We ran r2SCAN meta-GGA on CuZn (space group Pm$\bar{3}$m, no. 221) ([111] tensile deformation with full transverse and shear relaxation) (remark: past the first instability in r2SCAN) and found that its shortest Cu-Zn distance (among the unstrained crystal's neighbours, at the highest stress) is 2.5 Å, its longest Cu-Zn distance (among the unstrained crystal's neighbours, at the highest stress) is 2.97 Å, its shortest Cu-Cu distance (among the unstrained crystal's neighbours, at the highest stress) is 3.03 Å, its longest Cu-Cu distance (among the unstrained crystal's neighbours, at the highest stress) is 3.03 Å, its shortest Zn-Zn distance (among the unstrained crystal's neighbours, at the highest stress) is 3.03 Å and its longest Zn-Zn distance (among the unstrained crystal's neighbours, at the highest stress) is 3.03 Å.